[r2SCAN meta-GGA] Y2RuCuC [P4/mmm]: worst-axis ρ0λ = 20.6 ×10⁻¹⁶ Ω m²
[r2SCAN meta-GGA] Ba3GaAlSi2 [Imm2]: minimum Ga–Al interatomic distance = 2.53 angstrom, minimum Al–Si interatomic distance = 2.54 angstrom, minimum Ga–Si interatomic distance = 2.54 angstrom, minimum Ba–Ga interatomic distance = 3.48 angstrom, minimum Ba–Si interatomic distance = 3.48 angstrom
[r2SCAN meta-GGA] Y2RuSn2 [Ibam]: Drude plasma frequency = 2.47 eV, √⟨v_F²⟩ = 3.48 ×10⁵ m/s, λ × ρ0 = 30.2 ×10⁻¹⁶ Ω m², plasma frequency along the direction where it is lowest = 1.99 eV, maximum plasma energy ħω_p = 2.75 eV, product of bulk resistivity and mean free path (ρ0λ) along the optimal axis = 25.6 ×10⁻¹⁶ Ω m²
[r2SCAN meta-GGA] Li3Ag3CuF8 [C2/m]: n-type DOS effective mass = 12 m0, effective DOS Nc (T = 300 K) = 1.1e+21 cm^-3, energy distance to the next-lowest conduction band with the same spin orientation = 0.36 eV, m*_DOS,h = 20 m0, effective DOS Nv (T = 300 K) = 2.2e+21 cm^-3, energy separation to the next valence band of the same spin = 0.62 eV
[r²SCAN+rVV10] monoclinic NbTe2 [C2/m]: 4d orbital population per Nb atom (occupied states) = 4.4, niobium 4d band centre (filled states only, Fermi level at zero) = -2.38 eV, 5s orbital population per Te atom (occupied states) = 1.8, tellurium 5s band centre (filled states only, Fermi level at zero) = -11.33 eV, 5p orbital population per Te atom (occupied states) = 4.1, tellurium 5p band centre (filled states only, Fermi level at zero) = -3.01 eV
[r²SCAN+rVV10 shifted to the HSE06 gap] PdTcI6 [C2/m]: refractive index in the long-wavelength limit = 3.14, optical permittivity ε_opt = 9.84, n(589 nm) = 3.18, long-wavelength birefringence = 0.103, birefringence at 589 nm = 0.473, threshold energy for direct absorption of 1 per micrometer = 1.18 eV
[r2SCAN meta-GGA] Ca2Zn3 [Immm]: partial DOS of Ca 3d states at EF per eV and Ca atom = 0.66, partial DOS of Zn 3d states at EF per eV and Zn atom = 0.007
[r2SCAN meta-GGA] L21 Ni2HfGa: DOS(EF) (with SOC) = 0.66 per eV per atom